Calculated properties

Calculations on TiBiRu2O6 [R3] (+2% biaxial strain in the (11-20) plane) with vdW-DF-cx yield a density of states within about 0.2 eV of the Fermi level of 0.524 states/eV per atom, a spin polarisation near the Fermi level of -46.70 % and a largest spin moment on one atom of 0.424 μB.